DFT results

Calculations on the (001) Ge$_{3}$Si surface (P2$_{1}$/m, #11) (13.0 Å film, hydrogen-capped) with DFT (r2SCAN) yield an ionization potential of 4.47 eV.